ZrRa2O4(100) surface (space group I4/mmm, no. 139), 10.5 Å slab; HISS; ionization energy 4.73 eV
LaSeO (space group Cmce, no. 64); PBEsol; density 6.391 g/cm^3; average nearest-neighbour interatomic distance 2.395 angstrom; lattice parameter a 13.53 angstrom; b-axis length 5.997 angstrom; cell parameter along the c axis 5.993 angstrom; average nearest-neighbor distance for selenium atoms 2.413 angstrom
HfZrAs2S2 (space group Imm2); MACE-MPA-0 (machine-learned potential); bulk modulus 96 GPa
HfTi2Se6 (space group P-31m); vdW-DF3-opt1; DOS within ~0.2 eV of EF 0.257 states/eV per atom
Nb2Fe (space group I4/mmm), neutral Fe-on-Nb antisite, 27-atom cell, Nb-rich; r2SCAN; formation enthalpy 0.10 eV
ordered Sn0.75Ge0.25S0.25Se1.75 (space group P3m1, no. 156); SCAN+rVV10; calculated largest spacing between adjacent energy levels near the Fermi level 0.374 eV; calculated electronic gap between occupied and empty levels 0.374 eV
ZnPt5Ti4 (space group P4/mmm, no. 123); SevenNet-l3i5 (machine-learned potential); G_Hill 39.00 GPa; Young's modulus (Voigt–Reuss–Hill average) 108.2 GPa; second-order elastic constant C11 194.8 GPa; second-order elastic constant C12 147.4 GPa; second-order elastic constant C13 137.3 GPa; second-order elastic constant C33 212.5 GPa
Sc4Rh2CuZn (space group R-3m), neutral Zn vacancy, 32-atom cell; HSE06; DOS within ~0.4 eV of EF 0.530 states/eV per atom
NaH4O2I (space group P-1, no. 2), Te replacing I (TeI), site fraction 1/6; DD-RSH-CAM; calculated electronic gap between occupied and empty levels 3.510 eV; net spin magnetic moment per cell 1 μB; max. atomic spin moment ms 0.596 μB
ordered LiGaSTe0.5Se0.5 (space group P1, no. 1); WC; calculated bandgap 2.21 eV
Ni2YbB2C (space group I4/mmm, no. 139), Fe replacing Ni (FeNi), 10% Fe doping; r2SCAN (remark: doubtful: the average over energy may be far from the value at the Fermi level itself, and can even change the other way); DOS within ~0.4 eV of EF 1.671 states/eV per atom
GaZn4Ba5(110) surface (space group P4/mmm, no. 123), 8.5 Å slab; HSE12s; calculated bandgap 0.00 eV
BaPbSn2O6 (space group Pmm2), neutral O vacancy (site 4 of 4), 40-atom cell; DD-PBE0; calculated largest spacing between adjacent energy levels near the Fermi level 1.789 eV; calculated electronic gap between occupied and empty levels 1.789 eV
L21 AlFe2Ti(110) surface, 8.1 Å slab; TM (remark: doubtful); work function 4.61 eV
Ti2HfO(100) surface (space group Cmmm, no. 65), 6.9 Å slab; r2SCAN; DOS within ~0.2 eV of EF 1.005 states/eV per atom
ordered Sr0.75Ca0.25F2 (space group I4/mmm, no. 139), Na replacing Ca (NaCa), site fraction 1/4; SevenNet-0 (machine-learned potential); ΔE_sub 5.18 eV
Cu2CdSnS2Se2 (space group C2); r2SCAN; calculated largest spacing between adjacent energy levels near the Fermi level 0.480 eV; calculated electronic gap between occupied and empty levels 0.122 eV
Pt4BaB4(001) surface (space group I4/m, no. 87), 5.3 Å slab; r2SCAN; γ_surf 1.35 J m⁻²
Ni4PdCo3 (space group Pm, no. 6), Fe replacing Co (FeCo) (next to 6 Co, 5 Ni and 1 Pd), site fraction 1/12; PBEsol; lattice parameter a 4.314 angstrom; b-axis length 2.515 angstrom; cell parameter along the c axis 8.145 angstrom; average bond length at the dopant site (12 nearest neighbors) 2.508 angstrom; relative change in volume per atom 0.220 %
Mn6IrCo (space group P-6m2); TASK; DOS within ~0.4 eV of EF 1.019 states/eV per atom
MnCaF6(100) surface (space group C2/m, no. 12), 11.7 Å slab; r2SCAN; CBM depth below vacuum 5.98 eV
AlPt2Ba2(10-10) surface (space group R-3m, no. 166), 6.3 Å slab; PBEsol; DOS within ~0.2 eV of EF 0.665 states/eV per atom
BiIrO4(001) surface (space group P2_1/c, no. 14), 3.7 Å slab; HSE06 (remark: doubtful: it includes the strain energy of another functional's geometry); γ_surf 0.43 J m⁻²
AgCaSb (space group Pnma, no. 62); PBEsol; formation enthalpy -0.72 eV atom⁻¹